Calculated properties

monoclinic HfO2 [P21/c], F on O's site next to Nb on Hf's site, charge +1, spin 1/2, on the O site with 3 Hf at a mean 2.08 Å, about C1 symmetry, nucleus: Hf with 7 O at 2.04 to 2.25 Å, 3.37 Å from the atom with the most spin by DD-PBE0 on HSE06 geometries (remark: hardly checked against measurements for such a metal; the isotropic part lacks core polarization) => isotropic hyperfine coupling constant of ¹⁷⁷Hf 17.8 MHz, ¹⁷⁷Hf anisotropic hyperfine parameter b (A∥ = a + 2b) 0.55 MHz